| Crystal | Symmetry | Case | Functional | Remark | Calculated smallest direct gap [eV] |
|---|---|---|---|---|---|
| Bi2Sb2Se3Te3 | Cm | at 4.5 GPa | PBE+D3(BJ) | doubtful: the gap is so narrow that the bands may be crossed or inverted | 0.054 |